Simulation summary

1. low-density non-crystalline InGaZnO$_4$ (mass density 5.24 g/cm³), Ga atom (bonded to 4 O; 3.85 Å from the defect) at an O vacancy holding two H (charge +2; as one H on metal and a hydroxyl; the missing O was bonded to 2 Ga and 1 Zn; nearest metals Ga at 1.7 Å, Ga at 1.9 Å, In at 4.0 Å, Ga at 4.0 Å and Zn at 4.2 Å): LAK on r2SCAN geometries (remark: such values missed their lab check; a learned potential made the glass) quadrupole coupling C_Q of ⁷¹Ga -8.0 MHz